Computed values

DFT (PBE) predicts that the (010) surface plane of Zn2Cd3S2Se3 (Cm) (6.2 Å film) has a surface energy per unit area of 0.33 J/m2.